Calculated properties

Within DFT (r2SCAN), Be2Ga2O5(301) surface [Ima2] is found to have a γ_surf of 1.06 J/m2. ZnSb2(110) surface [Pbca] was studied in DFT (r2SCAN) (remark: perhaps lowered by a distortion), where its γ_surf equals 0.41 J/m2. Sc4TiTaMo4C10(10-3) surface [P2/m] (alt. termination) was studied in DFT (r2SCAN), where its γ_surf equals 2.14 J/m2. Within r²SCAN+U, MnRh2O4(10-2) surface [P2/m] is found to have a γ_surf of 1.07 J/m2. Within DFT (r2SCAN), SrTi2O5(130) surface [Cmmm] is found to have a γ_surf of 1.02 J/m2. Within r²SCAN+rVV10, K2Ba6Cd7Sn9Ge30(01-12) surface [R3] (remark: may be polar) is found to have a γ_surf of 0.81 J/m2. Ba3TiO5(001) surface [Amm2] was studied in DFT (r2SCAN), where its γ_surf equals 0.75 J/m2. Sr4Ga10Sn13(321) surface [I-43m] was studied in DFT (r2SCAN), where its γ_surf equals 0.59 J/m2. The (310) surface of Ca3GeCl3 [Pm-3m] was studied in r²SCAN+rVV10, where its γ_surf equals 0.54 J/m2. Hf2Si3(011) surface [Pmmn] was studied in r²SCAN+rVV10, where its γ_surf equals 1.87 J/m2. Within DFT (r2SCAN), Gd2Fe3Ni7(100) surface [Cmmm] is found to have a γ_surf of 1.98 J/m2. Within DFT (r2SCAN), Cu3AlS4(111) surface [I-42m] is found to have a γ_surf of 0.66 J/m2.